Simulation summary

Formula  Space group  Case  Functional  Remark  Result
interstitial N at the coincidence interface of tetragonal MoSi2(110) with bcc Ta(110)  -  one solute atom per 1.06 nm², matched at 3:7 surface cells, rotated by 24.7°, Ta strained by 1.4% and -3.1%  RPBE  the same calculation in r2SCAN missed its lab check; an idealized interface, with no sites tried inside the Ta; the conductor would break within itself first  Rice-Wang change in the work of separation per solute atom (negative if embrittling) (solute on the Ta fracture surface) -0.98 eV
cubic Y2O3  Ia-3  Si on Y's site, in its lowest form at each charge  hybrid DFT (HSE06)  not checked against measurements  change in formation energy at a hydrostatic volume change of -1.5% (charge +1, Fermi level at the valence band top) -172 meV; change in formation energy at a hydrostatic volume change of +1.5% (charge +1, Fermi level at the valence band top) 155 meV; change in formation energy at -2% biaxial strain in the (001) plane in the most favourable orientation (charge +1, Fermi level at the valence band top) -286 meV; change in formation energy at +2% biaxial strain in the (001) plane in the most favourable orientation (charge +1, Fermi level at the valence band top) 152 meV; change in formation energy at -1% strain under uniaxial stress along [110] in the most favourable orientation (charge +1, Fermi level at the valence band top) -56 meV; change in formation energy at +1% strain under uniaxial stress along [110] in the most favourable orientation (charge +1, Fermi level at the valence band top) 7 meV